diamond cubic Si (Fd-3m), Au on Si's site next to Bi on Si's site, charge +1, spin 3/2, about C3v symmetry, nucleus: Bi with 3 Si at 2.62 Å and 1 Au at 2.75 Å, part of the defect, 2.75 Å from the atom with the most spin by HSE06 (remark: the ground state is unsure; the isotropic part lacks core polarization) -> isotropic ²⁰⁹Bi hyperfine coupling a 647 MHz, axial ²⁰⁹Bi hyperfine coupling b (A∥ = a + 2b) 87.0 MHz
low quartz (SiO2), bismuth on the silicon site (Bi_Si), charge 0, spin 1/2, about C1 symmetry, nucleus: Bi with 4 O at 2.02 to 2.11 Å, part of the defect, 2.11 Å from the atom with the most spin by r2SCAN on HSE06 geometries (remark: the isotropic part lacks core polarization) -> isotropic ²⁰⁹Bi hyperfine coupling a 21766 MHz, axial ²⁰⁹Bi hyperfine coupling b (A∥ = a + 2b) -57.3 MHz